interstitial-type O defect near the interface of a monoclinic HfO2(001) layer on non-crystalline SiO2, 5.4 Å into the amorphous SiO2 from interface 2, bonded to 2 Si at charge 0, bonded to 2 Si at charge -2, Fermi level at the VBM of monoclinic HfO2, against O2 molecules | HSE06 hybrid DFT (remark: one site in one model; the defect moves or rebonds away from this site; not checked against measurements) | formation energy (charge 0): 1.95 eV | formation energy (charge -1): 4.59 eV
β-Ga2O3 (C2/m) with Ta on 4.17% of the Ga sites (1.6×10²¹ cm⁻³), periodic array of neutral dopants, site beside 6 O, at the undoped r2SCAN lattice, site symmetry m, no spin-orbit coupling | r2SCAN meta-GGA (remark: not checked against measurements) | Fermi level above the conduction band edge (undoped host with as many electrons in jellium): 1.364 eV
adsorbed MoCl5 on bare Pt(111), undissociated, 0.94 molecules/nm² | vdW-DF2 (remark: the same calculation in r2SCAN+rVV10 missed its lab check; the slab relaxes otherwise than in r2SCAN+rVV10; may include a relaxation of the slab itself) | adsorption energy (negative if bound): -1.93 eV
the gas-phase dissociative electron attachment e⁻ + Ge(MeCp)2 → Ge(MeCp) + MeCp⁻ | B2GP-PLYP-D3(BJ)//ωB97X-D3(BJ) (remark: not checked against measurements) | thermochemical threshold energy at 0 K: 1.19 eV
reaction TiBr4* → TiBr3* + Br* on Al-terminated γ-TiAl(110) precovered with 8.8 CH3 per nm², cell cross-section 1.37 nm^2 | RPBE//rev-vdW-DF2 (remark: the surface itself rearranges; counts from the reactant's rearranged layer; the top may be too high, as its layer is in a higher form than the reactant's; the search may have missed a lower arrangement of the layer; may include a further rebuilding of the surface; the layer is metastable; only an estimate, as no saddle converged) | energy of the transition state relative to the gas-phase reactant: 1.52 eV
interstitial H near the SiO2/Si0.75Ge0.25(110) interface, with Si0.75Ge0.25 strained to match Si, d = 2.2 Å from interface 1 into Si0.75Ge0.25, q = +1: 2 Si neighbours, q = -1: 1 Si neighbours | HSE06 hybrid DFT (remark: one site in one model) | net spin moment (charge state -1): 0.00 μB | length of the H atom's shortest bond, to Si (charge state -1): 1.500 Å | intrinsic atomic orbital (IAO) charge of the H atom (charge state -1): -0.10 e
reaction of WH3(O)Cl with H2 to form WH4(O) and HCl in the gas phase | collision-limit rate theory on ωB97M-V//ωB97X-D3(BJ) (remark: this method missed its lab check on rates; no saddle was found, and the real rate may be far lower) | log10 of an upper bound on the rate constant in cm³ molecule⁻¹ s⁻¹ (100 °C, high-pressure limit): -33.1 | log10 of an upper bound on the rate constant in cm³ molecule⁻¹ s⁻¹ (200 °C, high-pressure limit): -27.8 | log10 of an upper bound on the rate constant in cm³ molecule⁻¹ s⁻¹ (300 °C, high-pressure limit): -24.3 | log10 of an upper bound on the rate constant in cm³ molecule⁻¹ s⁻¹ (400 °C, high-pressure limit): -21.9
amorphous oxide of Ga and Zn in the atomic ratio 1:1, O atom (bonded to 2 Ga and 1 Zn; 3.38 Å from the defect) at an O vacancy (charge +2; the missing O was bonded to 1 Ga and 2 Zn; nearest metals Zn at 2.5 Å, Zn at 2.5 Å, Ga at 2.8 Å, Ga at 3.1 Å and Ga at 3.4 Å) | HSE06 on r2SCAN geometries (remark: such values missed their lab check; a learned potential made the glass; includes a lasting rearrangement of the glass) | quadrupole coupling C_Q of ¹⁷O: 4.80 MHz
Et2Zn on the bare (110) face of GaP, undissociated, 0.80 molecules/nm² | r2SCAN+rVV10 (remark: at best metastable, as a reacted form is lower in r2SCAN+rVV10) | shortest bond from adsorbate Zn to surface Ga: 2.78 Å | shortest bond from adsorbate Zn to surface P: 2.48 Å | shortest bond from adsorbate C to surface Ga: 2.28 Å | largest change in Zn-C bond length on adsorption: 0.213 Å | largest change in C-C bond length on adsorption: 0.020 Å | largest change in C-H bond length on adsorption: 0.010 Å
HfO2 (hafnium dioxide) in Pca2_1, Zr_Hf-O_i complex, charge -1, spin 1/2, about C1 symmetry, nucleus: Zr with 8 O at 2.05 to 2.32 Å, part of the defect, 4.3 Å from the atom with the most spin | r2SCAN on HSE06 geometries (remark: this charge is never the stable one; the electron may be partly the host's own; the isotropic part lacks core polarization; in a test radical the isotropic part was over 25% off the all-electron value) | axial ⁹¹Zr hyperfine coupling b (A∥ = a + 2b): -4.84 MHz
m-zirconium oxide, Nb_Zr-H_i complex, charge -1, spin 1/2, about C1 symmetry, nucleus: O with 3 Zr at 2.13 to 2.23 Å and 1 Nb at 2.24 Å, 2.24 Å from the atom with the most spin | r2SCAN on HSE06 geometries | quadrupole coupling eQVzz/h of ¹⁷O: -1.29 MHz | net spin on the atom (in its Voronoi cell): 0.026 electrons
a single Mo adatom at an A step (with a square microfacet) of fcc Co(111) | r2SCAN+rVV10 (remark: this method missed its lab check on barriers; the adatom is metastable, as it's lower once it enters or rearranges the surface; the saddle is unconfirmed; functionals disagree on its spin) | hopping barrier on the upper terrace: 0.197 eV | Ehrlich-Schwoebel barrier by a hop (descent saddle less terrace saddle): 0.790 eV | Ehrlich-Schwoebel barrier by exchange (descent saddle less terrace saddle): 0.374 eV
Sn_Al in NiAl(100) (Al-terminated, top-plane site) | rev-vdW-DF2 (remark: this method missed its lab check on pure metals) | segregation energy (from the like site 5.7 Å deep, negative if this site is favored): -1.88 eV
reaction Al(CH3)2Cl* → Al(CH3)Cl* + CH3* on Al-terminated RuAl(100) precovered with 2.5 acac per nm², 1.61 nm² cell, acac: acetylacetonate | r2SCAN+rVV10//rev-vdW-DF2 (remark: the same calculation in rev-vdW-DF2 missed its lab check on clean surfaces' barriers; the saddle has no imaginary mode on a rigid slab; it binds differently on the clean surface; the clean surface's cell may differ in width) | energy of the transition state less that on the clean surface, both relative to the gas: -0.24 eV
CuAu-I ordered In0.5Ga0.5As in P-4m2, Si_Ga defect, In and Ga in alternate (001) planes (the real alloy is mostly random), charge +1, D2d symmetry, local vibrational mode: the highest of 2, 2-fold degenerate | r2SCAN meta-GGA | share of the mode's kinetic energy (on the defect's Si): 0.83 | share of the mode's kinetic energy (on an As 2.41 Å from the defect's Si, the highest in share of 4 such): 0.04 | share of the mode's kinetic energy (on an As 2.41 Å from the defect's Si, the 2nd highest in share of 4 such): 0.04 | share of the mode's kinetic energy (on an As 2.41 Å from the defect's Si, the 3rd highest in share of 4 such): 0.04 | share of the mode's kinetic energy (on an As 2.41 Å from the defect's Si, the 4th highest in share of 4 such): 0.04
ZrSiO4 (zirconium orthosilicate) in I4_1/amd, Be_Si defect | HSE06 hybrid DFT | distance from the Be atom to its nearest neighbour, O (charge -1): 1.61 Å | displacement of the Be atom from the lattice site (charge -1): 0.16 Å | distance from the Be atom to its nearest neighbour, O (charge -2): 1.64 Å | displacement of the Be atom from the lattice site (charge -2): 0.01 Å
amorphous SiO2 with 4.1 × 10¹⁴ OH groups/cm², reaction O-H* + O-GeMe3* → (O)2GeMe2* + CH4 (later ligand exchange; following O-H* + GeMe4 → O-GeMe3* + CH4; the grafted Ge is bonded to one O of the surface), slab area 1.45 nm² per cell | r2SCAN+rVV10 (remark: one patch of a glass that a learned potential made) | length of the new Ge-O bond in the product: 1.83 Å
alpha-aluminium oxide, Ga_Al-Y_Al complex, charge +1, spin 1/2, about C1 symmetry, nucleus: Ga with 5 O at 1.84 to 2.10 Å, part of the defect, 2.44 Å from the atom with the most spin | HSE06 hybrid DFT (remark: the isotropic part lacks core polarization) | principal ⁶⁹Ga hyperfine value (smallest in size): -43.8 MHz | principal ⁶⁹Ga hyperfine value (middle in size): -46.1 MHz | principal ⁶⁹Ga hyperfine value (largest in size): -47.7 MHz
a-In–Ga–Zn–O with cation ratio In:Ga:Zn = 1:2:1, O atom (bonded to 3 Ga; to 3 Ga and 1 Zn without the defect; 3.59 Å from the defect) at an O vacancy with two H 2.2 and 4.7 Å away (charge +2; as one H on metal and a hydroxyl; the missing O was bonded to 2 In, 1 Ga and 1 Zn; the metals nearest to the vacant site are Zn at 2.0 Å, Ga at 2.1 Å, In at 2.5 Å, In at 2.9 Å and Ga at 3.2 Å) | HSE06 on r2SCAN geometries (remark: such values missed their lab check; a learned potential made the glass) | quadrupole coupling C_Q of ¹⁷O: 3.90 MHz
InGaZnO4 (amorphous, low density, 4.75 g/cm³), O atom (of those within 4 Å) whose 1s level changes most at an O vacancy holding one H (charge +1) | HSE06 on r2SCAN geometries (remark: such values missed their lab check; a learned potential made the glass; some sites include a lasting rearrangement of the glass) | size of the quadrupole coupling C_Q of ¹⁷O (mean over 24 sites): 4.23 MHz | size of the quadrupole coupling C_Q of ¹⁷O (lowest of 24 sites): 1.82 MHz | size of the quadrupole coupling C_Q of ¹⁷O (highest of 24 sites): 6.10 MHz | scatter (1σ) of the size of the quadrupole coupling C_Q of ¹⁷O (over 24 sites): 1.48 MHz
bare AlN(10-10) surface, surface N atom (bonded to 3 Al, and to Si of the adsorbate; 0.2 Å above the adsorbate-free surface's top heavy atom) beside reacted SiH2I2 (split into H2ISi (on Al and N) and I (on Al)), θ = 1.08 nm⁻² | PBEsol ΔSCF on r2SCAN+rVV10 geometries (remark: its lab check passed, but had no case like this; other products may be lower) | core-level N 1s binding energy (from the vacuum level of the adsorbate-free surface, calibrated to one measured line): 402.51 eV | core-level N 1s binding-energy shift (relative to the substrate's own line): 1.16 eV
amorphous oxide of In and Ga in the atomic ratio 3:1, O atom (bonded to 3 In and 1 Ga; 3.54 Å from the defect) at interstitial H (charge +1; as a hydroxyl; nearest metals In at 2.4 Å, In at 2.6 Å, In at 2.6 Å, In at 2.8 Å and In at 2.9 Å) | r2SCAN meta-GGA (remark: such values missed their lab check; a learned potential made the glass) | quadrupole coupling C_Q of ¹⁷O: -1.05 MHz | field-gradient asymmetry η: 0.38
bilayer of BiTeCl (Te-Bi-Cl from the bottom) in AbC CaB stacking, anion positions in capital letters, lowest atomic plane first | DFT-LDA (remark: not checked against measurements) | energy relative to AbC AbC stacking: 80.07 meV per unit cell | interlayer spacing between the facing atomic planes: 3.678 Å | electrostatic potential step (vacuum above minus below): -1741.4 mV
BaTiO3-based perovskite alloy with 3 Nd on the Ba sublattice and 3 Al on the Ti sublattice per 8 formula units, SG P1, 1 SQS cell, unstressed, pc axes a ≤ b ≤ c | DFT (PBEsol) (remark: not checked against measurements) | lattice constant a: 3.886 Å | lattice constant b: 3.895 Å | lattice constant c: 3.905 Å | volume per formula unit: 59.11 Å³ | mean bond angle at the anions that join octahedra: 172.2 degrees | largest deviation of a cell angle from 90°: 0.1 degrees